r2SCAN+rVV10//rev-vdW-DF2 run on solid Al(C2H6Te)Cl3 (C2H6Te has SMILES C[Te]C), molecular crystal, space group Pbcm, 4 formula units per primitive cell (remark: the same calculation in rev-vdW-DF2 missed its lab check on differences between like compounds) finished: static sublimation energy (no vibrations) = 105.0 kJ/mol, sublimation enthalpy at 298 K = 99.5 kJ/mol